Calculated properties

LAK with a full core hole on r²SCAN geometries gives an O atom (neighbours Zn at 1.96 Å (which has 4 O), In at 2.18 Å (6 O), In at 2.19 Å (6 O), In at 2.20 Å (6 O)) in amorphous phase of In-Ga-Zn-O with 5:1:3 cation stoichiometry (non-defective cell, melt-quench realization 1, spectrum broadened by 1 eV, photon energies calibrated using the experimental ZnO peak) (remark: not checked against measurements; a learned potential made the glass) a peak cross-section of the O K-edge absorption (1st of 3 peaks) of 0.82 Mb, a peak cross-section of the O K-edge absorption (2nd of 3 peaks) of 0.75 Mb and a peak cross-section of the O K-edge absorption (3rd of 3 peaks) of 0.67 Mb. B3LYP-D4/C-PCM gives the first intermediate (INT1) in the aqueous reaction of HF with Si(NH2)3-NHSi(OH)3 (silicon nitride cluster model, Si-N scission) (3 further explicit waters, etchant at 1 mol/L, associative path; at this point: adduct) a Si-N distance (bond to the leaving group) of 1.748 Å, a Si-F distance (new bond) of 1.720 Å and an angle between the new bond and the bond to the leaving group of 92 degrees.